DFT results

Within HSE06, gallium-site osmium in ZB gallium monoarsenide (charge 0, spin 1/2, about C3v symmetry, nucleus: Ga with 4 As at 2.45 Å, 7.96 Å from the atom with the most spin, mean of 3 alike) (remark: sensitive to the k-mesh; rough, as it's sensitive to the k-mesh; the isotropic part lacks core polarization) is found to have an A_iso(⁶⁹Ga) of 28.6 MHz and a b(⁶⁹Ga) (axial hf term, A∥ = a + 2b) of 0.91 MHz.
Within PBEsol, randomly distributed substitutional In on Ir sites in Ir (iridium) in Fm-3m, cubic (defect-to-lattice-site ratio 2.9:100) is found to have a typical nearest-neighbor distance d(In–In) of 4.53 Å, a typical separation of In from its nearest Ir neighbour of 2.73 Å and a typical nearest-neighbor distance d(Ir–Ir) of 2.69 Å.
Within HISS, arsenic-site oxygen in B3 aluminium arsenide (spin magnetic moments of 1 and 0 μB in charge states 0 and -1, respectively) (remark: one vibration describes it poorly; such values missed their lab check) is found to have a HR factor, q = 0, starting at the q = -1 geometry of 62, an effective vibrational quantum ħΩ at charge 0 along the generalized coordinate Q between charge states 0 and -1 of 17 meV, a HR factor, q = -1, starting at the q = 0 geometry of 29, an effective vibrational quantum ħΩ at charge -1 along the generalized coordinate Q between charge states 0 and -1 of 24 meV and an emission bandwidth at 0 K for hole capture by a center of charge -1 of 0.27 eV.
Within LAK on r2SCAN geometries, an O atom (bonded to 1 Ga and 2 Zn; 3.12 Å from the defect) at two interstitial H from a split H2 (charge 0; as one H on metal and a hydroxyl; the metals nearest to either H are Zn at 1.6 Å, Ga at 2.5 Å, Zn at 2.5 Å, Ga at 3.2 Å and In at 3.7 Å) in InGaZnO₄ in a low-density amorphous state at 4.75 g/cm³ (remark: such values missed their lab check; a learned potential made the glass) is found to have a ¹⁷O quadrupolar coupling constant C_Q of 3.54 MHz.
a free-standing (0001) La₂O₃ slab (hexagonal, P-3m1) comprising 6 cation layers (indexed on a 3.9 × 3.9 × 6.1 Å cell, 2×2 cell, bare, doped with 2 N for O and 1 O vacancy per 53 Å² cell, dopants in the outermost cation layer) was studied in PBEsol on r2SCAN+rVV10 geometries (remark: the same calculation in r2SCAN+rVV10 missed its lab check), where its ΔE_seg referenced to the centre of the slab (negative favours segregation) equals -0.258 eV per N.
Within PBEsol on r2SCAN+rVV10 geometries, a shorted metal/Al₀.₆₇Sc₀.₃₃N/metal structure ((0001)-oriented wurtzite film, Ru(0001) electrodes) (8 cation planes thick, ordered alloy with zigzag chains of the rarer cation, hcp Ru strained to fit the film, abrupt single-domain model, with 1 N added for each outermost cation at its top interface, polarized toward the top interface) (remark: the same calculation in HSE06 missed its lab check) is found to have a Schottky barrier for electrons Φ_Bn (P away from the contact) of 1.24 eV, an electron barrier Φ_e at the interface with positive bound polarization charge of 1.65 eV, a p-type SBH (polarization away from the interface) of 1.65 eV and a hole injection barrier at the electrode to which the polarization points of 1.24 eV.
The recoil ejection of HCl from the surface of α-cristobalite SiO₂(101) with 4.9 single silanols per nm² after addition of 4.9 HCl per nm² (HCl kicked as a whole along the outward surface normal, no covalent bonds to the surface, H 0.34 Å below the highest atom, 1.63 nm² cell, 0 K) was studied in PBEsol on r2SCAN geometries (remark: not checked against measurements), where its ΔE for removal of neutral HCl to infinity (all atoms frozen) equals 0.69 eV.
Pca2₁ HfO₂ with Ca on 3.12% and Nb on 6.25% of the cation sites (σ = 0, Hf₂₉Nb₂CaO₆₄ SQS (one configuration), homogeneous P reversal through Pbcm, O anions traversing the metal planes) was studied in r2SCAN+rVV10, where its volume per cation site (TS) equals 32.37 Å^3 and its calculated energy gap (at the transition state) equals 3.68 eV.
Within HISS, Zn on Al's site next to interstitial H in α-Al2O3 in R-3c (net spin 1 μB at charge -1 and 0 μB at charge -2) (remark: one charge is never the lowest (negative U); the pair isn't bound at some charges; such barriers missed their lab check, and real ones can be far lower) is found to have a classical electron capture barrier at charge -1 from the configuration coordinate diagram of 0.20 eV, an activation barrier for capture of an electron at charge -1, Marcus model of 0.18 eV and a hole capture barrier from Marcus theory (initial charge state -2) of 1.47 eV.
Within r2SCAN, InP (indium monophosphide) in P6₃mc, hexagonal (B4 structure, tensile axis ∥ [10-10], uniaxial stress state) is found to have a tensile stress (true) at 1% extension of 0.93 GPa, a tensile stress (true) at 2.5% extension of 2.32 GPa, a tensile stress (true) at 5% extension of 4.57 GPa, a tensile stress (true) at 7.5% extension of 6.70 GPa, a tensile stress (true) at 10% extension of 8.62 GPa and a tensile stress (true) at 12.5% extension of 10.3 GPa.
A defect pair of hafnium-site titanium and an oxygen self-interstitial in baddeleyite-type hafnium(IV) oxide (charge -1, spin 1/2, about C1 symmetry, nucleus: O with 3 Hf at 2.05 to 2.10 Å, 4.43 Å from the atom with the most spin) was studied in r2SCAN on HSE06 geometries (remark: this charge is never the stable one), where its net unpaired spin inside the atomic Voronoi polyhedron equals 0.022 electrons.
The recoil ejection of WCl from the surface of Cl/W(110) at a coverage of 3.5 atoms/nm² (kick along the outward normal to the group WCl as a whole with ligands that it shared with its neighbours, which has 10 W-W and 2 Cl-W bonds to the surface and whose W lies 1.91 Å below the highest atom, 0.85 nm² cell at 0 K) was studied in r2SCAN (remark: this method missed its lab check on differences between elements' cohesive energies), where its ΔE for removal of neutral WCl to infinity (all atoms frozen) equals 10.87 eV.
The reaction Si-O + HBr → Si-Br + H-O of one molecule with one Si-O bond in B- and P-doped silica glass with B:P:Si = 3:2:14 (simulated as Si₂₈B₆P₄O₇₅) (one scissile bond of 1.62 Å selected for a low-lying transition state, with 4 O around the target Si and 2 Si around the leaving O, whose other bond is at 137° to it) was studied in r2SCAN on r2SCAN+rVV10 geometries (remark: barely checked against measurements; the glass is a bond-switching model; probably about 0.2 eV too low, to judge by coupled cluster on molecules), where its TS energy (relative to the isolated molecule and bare glass) equals 1.21 eV and its ΔE‡ relative to the molecule's lowest minimum beside the bond equals 1.30 eV.
Within LDA, a bilayer of GaSe-type GaInS2 (S-Ga-In-S from the bottom) on HfSe2 in AbC AccA stacking (stacking listed bottom to top, anions in uppercase, layers strained to a common in-plane lattice constant) (remark: not checked against measurements) is found to have a VBM energy with the top-side vacuum level set to zero of -5.902 eV and a CB edge position vs. top vacuum level of -5.655 eV.
Within r2SCAN on HSE06 geometries, a defect pair of gallium-site indium and a gallium vacancy defect in β-gallium sesquioxide in C2/m, monoclinic (charge -2, spin 1/2, on the Ga site with 4 O at a mean 1.84 Å and the Ga site with 6 O at a mean 2.00 Å, about Cs symmetry, nucleus: Ga with 6 O at 1.91 to 2.11 Å, 1.97 Å from the atom with the most spin, mean of 2 alike) is found to have a nuclear quadrupole coupling constant (NQCC) of gallium-69 of 11.5 MHz and a net unpaired spin inside the atomic Voronoi polyhedron of -0.008 electrons.
palladium substituting for copper at the (211) twin boundary in θ-CuAl₂ (area per solute atom of 0.74 nm²) was studied in PBEsol (remark: not checked against measurements), where its solute-induced change in the work of separation per solute atom in the Rice-Wang model, solute staying where cleavage leaves it (negative = embrittling) equals 0.10 eV.
the gas-phase ion-pair formation e⁻ + V(O)Et3 → VEt3⁺ (rearranged) + O⁻ + e⁻ was studied in r2SCAN-D4//ωB97X-D3(BJ) (remark: not checked against measurements), where its thermochemical threshold at 0 K equals 11.50 eV.
A C atom (bonded to 3 H and O; one of 3 alike) of intact adsorbed Si(nPr)(OMe)3 on hydroxylated anatase TiO2(001), with 4.7 terminal OH per nm² (coverage 0.78 per nm²) was studied in r2SCAN on r2SCAN+rVV10 geometries (remark: the real surface's full reconstruction is left out), where its Bader atomic charge q(C) in the electronic ground state equals 0.49 e, its atoms-in-molecules (AIM) charge on C with the core vacancy present and its charge counted equals -0.58 e, its change in adsorbate Bader electron population from the ground state to the core-hole state (overestimates electron transfer) equals 0.13 and its spread of the C 1s initial-state shifts across like atoms (highest minus lowest) equals 0.47 eV.
Within HSE06, V_Ga near the interface of SiO₂ with the (1-100) face of GaN (depth 6.3 Å in GaN from interface 1, 4 N nearest neighbours) (remark: one site in one model; the defect moves or rebonds away from this site; a broken-symmetry spin state; this method missed its lab check) is found to have a disproportionation energy U_eff for 2 D^q → D^(q+1) + D^(q−1), q = +2 of 0.06 eV and a disproportionation energy U_eff for 2 D^q → D^(q+1) + D^(q−1), q = +1 of -0.26 eV.
Within r2SCAN+rVV10, the band of the scissor of NH2 bonded to Hf (2 modes per cell) at the reacting site after the step N-Hf(NH2)(NMe2)2* + NH3 → N-Hf(NH2)2(NMe2)* + HNMe2 (earlier: Hf(NMe2)4 binds at N-H and loses NMe2 as HNMe2, then NH3 replaces the grafted group's NMe2 with NH2, releasing HNMe2) on β-Si₃N₄(0001) functionalized with NH₂ at 6.0/nm² and NH at 6.0/nm² (cell area 1.5 nm²) (remark: not checked against measurements; the product may have lower forms) is found to have an infrared intensity I_⊥ (per cell, field perpendicular to the surface plane) of 26 km/mol.
Within rev-vdW-DF2, the reaction N2H4* → 2 NH2* on Rh(111) precovered with 1.9 (EtCp) per nm² (1.57 nm² cell) (remark: this method missed its lab check on clean surfaces' barriers) is found to have an E_a from the adsorbed reactant of 0.42 eV and a reverse reaction barrier with respect to separately adsorbed products of 1.67 eV.
Within r2SCAN-D4/SMD//B3LYP-D4, the reaction in which H₂O₂ in water oxidizes the indium–arsenic bond of the InAs model cluster In(OH)₂(H₂O)-AsH₂ (no additional explicit water molecules, 1 M etchant, stepwise oxidation) (remark: this method missed its lab check; includes the metal's uptake of water; the metal may hold too few waters) is found to have a fourth transition-state free energy with respect to infinitely separated reactants (indium–arsenic bond cleavage, 25 °C) of -233.5 kJ mol⁻¹ and a G(product complex) − G(separated reactants) at 25 °C of -253.6 kJ mol⁻¹.
Within r2SCAN, an O atom (bonded to 1 In and 2 Zn; 3.39 Å from the defect) at interstitial H (charge +1; as a hydroxyl; nearest metals Ga at 2.2 Å, Zn at 2.4 Å, Zn at 2.6 Å, Ga at 2.9 Å and In at 2.9 Å) in In-Ga-Zn oxide (amorphous, 2:1:3 metal atomic ratio) (remark: not checked against measurements; a learned potential made the glass; without the cell's charged background, about 0.2 eV higher per unit of positive charge; with the core hole its sign may differ) is found to have an initial-state O 1s core-level binding energy shift relative to the O average in the defect-free film of -0.62 eV and an initial-state oxygen 1s core-electron binding energy minus that of the same atom without the defect of 0.05 eV.
Within PW6B95-D3(BJ)//ωB97X-D3(BJ), the product complex of the gas-phase ligand exchange Ir(acac)3 + AlH3 → IrH(acac)2 + AlH2(acac) (singlet; acac: acetylacetonate) (remark: not checked against measurements) is found to have an enthalpy relative to the separated reactants at 298 K of -285.5 kJ mol⁻¹.